a-SiO$_{2}$ slab with 4.1 surface OH per nm², reaction iPrOH → OiPr* + H* (by O-H scission, opening one of the surface's Si-O bonds; iPrOH = isopropanol), at a gas pressure of 10 Pa, in a 1.45 nm² simulation cell; transition-state theory on HSE06-D3(BJ)//r²SCAN+rVV10 (remark: r2SCAN+rVV10 missed its lab check on sticking probabilities; a higher saddle may lie on the way; a lower path may exist; one patch of a glass that a learned potential made; the product can fall back, so it assumes a further step that takes 1 s; the slab has a lower form; with estimated vibrations); log10 of the site-normalized net reaction rate in s⁻¹ at 150 °C, with competing channels neglected -4.6; log10 of the site-normalized net reaction rate in s⁻¹ at 250 °C, with competing channels neglected -5.3; log10 of the site-normalized net reaction rate in s⁻¹ at 350 °C, with competing channels neglected -6.6; log10 of the site-normalized net reaction rate in s⁻¹ at 450 °C, with competing channels neglected -7.5
β-Si3N4(0001) with 6.0 OH and 6.0 NH per nm², reaction O-H* + MoCp2H2 → O-MoH(C5H5)2* + H2 (MoCp2H2 = bis(cyclopentadienyl)dihydridomolybdenum), 1.50 nm² cell, gas at 10 Pa; transition-state theory on rev-vdW-DF2//r²SCAN+rVV10 (remark: this method missed its lab check on sticking probabilities; the slab has a lower form; with estimated vibrations); log10 of the site-normalized net reaction rate in s⁻¹ at 150 °C, with competing channels neglected -10.0; log10 of the site-normalized net reaction rate in s⁻¹ at 250 °C, with competing channels neglected -8.1; log10 of the site-normalized net reaction rate in s⁻¹ at 350 °C, with competing channels neglected -6.8; log10 of the site-normalized net reaction rate in s⁻¹ at 450 °C, with competing channels neglected -5.8